Calculated properties

Formula & Space group & Case & Method & Remark & Result \\
\hline
Al1 Li1 Si1 & F$\bar{4}$3m, #216 & (311) surface, top layer half a plane of Si, then Li & r²SCAN & - & E$_{vac}$ − E$_F$ 3.91 eV \\
Ca1 F1 N1 Sr1 & R3m, #160 & vacancy on the Ca sublattice & r²SCAN with HSE06 band edges & - & (−1/−2) level relative to the valence band maximum 1.30 eV; (−1/−2) level's depth below the conduction band minimum 1.55 eV \\
4H-SiC & P6$_3$mc, #186 & F–vacancy defect pair (F$_{\mathrm{i}}$–V$_{\mathrm{Si}}$) & HSE & v_Si–F_i(+1) can rearrange into a lower defect; v_Si–F_i can rearrange into a lower defect; another spin is within 0.1 eV & M$_{tot}$ (q = +1) 0 μ_B \\
Ag1 Ga1 Te3 Zn1 & Cm, #8 & (20$\bar{1}$) surface, top layer Ag, then Te and, on the other side, top layer Te, then Zn & r²SCAN+rVV10 & - & γ$_{avg}$ 0.50 J m⁻²; average tensile surface stress (τ$_{11}$ + τ$_{22}$)/2 0.1 N/m \\